According to r²SCAN, a Ga atom (bonded to 4 O; 3.36 Å from the defect) at interstitial H (charge +1; as a hydroxyl; nearest metals Zn at 2.4 Å, Zn at 2.5 Å, Zn at 2.7 Å, In at 3.1 Å and Ga at 3.4 Å) in low-density amorphous structure of InGaZnO₄ at 5.53 grams per cubic centimetre (remark: not checked against measurements; a learned potential made the glass; includes a lasting rearrangement of the glass; without the cell's charged background, about 0.2 eV higher per unit of positive charge; with the core hole its sign may differ) has a Ga 1s binding energy shift in the initial-state approximation, relative to the Ga mean in the pristine film of 0.17 eV and an initial-state Ga 1s core-level binding energy shift relative to the same atom in the defect-free structure of 0.03 eV.